DFT results

formula	case	theory	remark	result
hydroxylated α-cristobalite SiO₂(101) (single silanols, 4.9 OH/nm²)	band of the antisymmetric C-H stretch of CH2 bonded to two C (one mode per cell) at the reacting site before the step O-Ru(EtCp)* + N2H4 → O-Ru(NHNH2)* + EtCpH (earlier: Ru(EtCp)(dmpd) binds at O-H and loses dmpd as Hdmpd; dmpd = 2,4-dimethylpentadienyl), computational cell 1.6 nm² in area	r2SCAN+rVV10	such values missed their lab check in r2SCAN+rVV10	ν̃_harm 3035 1/cm; anharmonic vibrational frequency in the Morse approximation 2906 1/cm; harmonic wavenumber after deuteration (H → D) 2245 1/cm
otherwise hydrogen-covered silicon (110) face	band of the rock of BH2 bonded to Ge (mixed with the bend of SiH bonded to Ge and two Si; one mode per cell) at the reacting site after the step BH3(g) → BH2* + H* (at two bonded surface atoms (bare Ge and bare Ge)), computational cell 1.3 nm² in area	r2SCAN+rVV10	the product may have lower forms	ν̃_harm 635 1/cm; harmonic wavenumber after deuteration (H → D) 490 1/cm
hydroxylated m-HfO₂(1̄11) (2.3 terminal OH and 2.3 μ-OH per nm²)	band of the bend of OH bonded to two Hf (the highest in wavenumber of 3 such; one mode per cell) at the reacting site before the step O-H* + O-HfCl3* → (O)2HfCl2* + HCl (earlier: HfCl4 binds at O-H and loses Cl as HCl), computational cell 1.3 nm² in area	rev-vdW-DF2	such values missed their lab check in r2SCAN+rVV10	ν̃_harm 1081 1/cm
ZnO	Ga dopant on a Zn site neighboring a Na dopant on a Zn site, charge 0, C1 symmetry, local vibrational mode: the highest of 3 found about its light atoms, mostly of atoms other than the defect's Na	DFT (r2SCAN)	its lab check passed, but had no case like this; the defect has a further local mode, which wasn't calculated	ν_harm 672 1/cm; ω_harm (¹⁶O→¹⁸O, one O at 2.21 Å from defect Na) 643 1/cm